Simulation summary

r2SCAN predicts that an O atom (bonded to 1 In, 1 Ga and 1 Zn; 2.69 Å from the defect) at interstitial H (charge -1; as a hydroxyl; nearest metals Ga at 2.4 Å, In at 2.5 Å, In at 2.6 Å, In at 2.8 Å and Ga at 3.0 Å) in amorphous InGaZnO4 with a low mass density of 4.75 g cm⁻³ (remark: such values missed their lab check; a learned potential made the glass; it may ionize in a larger cell; metals trap two of the electrons, and in HSE06 such forms are almost never as stable as charge +1; the sign means little, as η is near 1) has a quadrupole coupling C_Q of ¹⁷O of -5.22 MHz and a field-gradient asymmetry η of 1.